{"compound": "Pb4S3Te", "space_group": "Amm2", "method": "DFT (LDA)", "remark": "doubtful", "mean atomic volume [Å3/atom]": 27}